La2MoN2O2 [P-6m2] by MACE-MPA-0 (machine-learned potential) -> elastic constant C11 188.9 GPa, elastic constant C12 162.4 GPa, elastic constant C13 61.81 GPa, elastic constant C33 250.3 GPa, elastic constant C44 -628.5 GPa
B2 HfRu [Pm3̄m] by DFT-r2SCAN (remark: doubtful) -> elastic constant C11 415.1 GPa, Poisson's ratio from the Hill-averaged bulk and shear moduli 0.280, aggregate compressional wave velocity VP 5.086 km/s
AgTe [F4̄3m], in the unit cell of AgSe by PET-MAD-S 1.6 (machine-learned potential) -> elastic constant C11 117.6 GPa, elastic constant C12 129.3 GPa, elastic constant C44 -9.20 GPa
SrCaO₂ [P4/mmm] by DFT-PBE (remark: doubtful: the cell is unstable against strain in DFT) -> elastic constant C11 221.3 GPa, elastic constant C12 90.13 GPa, elastic constant C13 -23.28 GPa, elastic constant C33 120.8 GPa, elastic constant C44 -25.02 GPa